Compound & System & Theory & Remark & Result \\
\hline
clean Pt(111) surface & reaction Ru(cymene)(chd) → C16H21Ru* + H* (by C-H scission; Ru(cymene)(chd) = (1,3-cyclohexadiene)(p-cymene)ruthenium), 1.07 nm² periodic slab, gas held at 10 Pa & transition-state theory on rev-vdW-DF2//r2SCAN+rVV10 & this method missed its lab check on sticking probabilities; a higher saddle may lie on the way; crowded by its periodic images; its electronic state is in doubt; the adsorbed molecule has a nearly broken bond & Arrhenius activation energy of the reaction from the adsorbed state (250 °C) 0.84 eV; log10 of the rate constant of the reaction from the adsorbed state in s⁻¹ (250 °C) 4.5 \\
clean Cu(111) surface & tetrakis(dimethylamido)hafnium adsorbed on a full inhibitor layer of butyltrihydroxysilane (bound by Si(nBu)(OH)3 → SiC4H11O3* + ½ H2; 5.4 per nm²), cell footprint 1.48 nm² & r2SCAN+rVV10 & not checked against measurements; the reference layer relaxed to a lower form & molecular adsorption energy (negative if bound) -0.55 eV \\
clean Ru(0001) surface & reaction Ru(EtCp)2 → C14H17Ru* + H* (by C-H scission; Ru(EtCp)2 = bis(ethylcyclopentadienyl)ruthenium) at a full inhibitor layer of (tert-butyl)(dimethylamino)dimethylsilane (bound by SiMe2(tBu)(NMe2) → SiC8H20N* + ½ H2; 1.9 per nm²), less one molecule per cell,, cell footprint 1.57 nm² & r2SCAN+rVV10 & an unconfirmed saddle; the inhibitors move aside, over an unknown barrier & reacting C-H distance at the transition state 1.56 Å; reacting H-Ru distance at the transition state 1.78 Å; reacting C-Ru distance at the transition state 2.09 Å \\
bare (100) face of TiN & reaction Ru(cymene)(chd) → Ru(chd)* + cymene* (Ru(cymene)(chd) = (1,3-cyclohexadiene)(p-cymene)ruthenium) at a full inhibitor layer of acetic acid (bound by AcOH → C2H3O2* + ½ H2; 5.6 per nm²), less one molecule per cell,, cell footprint 1.78 nm² & optB88-vdW//r2SCAN+rVV10 & not checked against measurements; from a constrained structure, not a true saddle & transition-state energy (relative to the separated reactants) 3.80 eV; activation barrier (from the adsorbed state) 5.06 eV; shift of the transition-state energy by the inhibitor (inhibited less uninhibited surface, each at its best site) 4.17 eV \\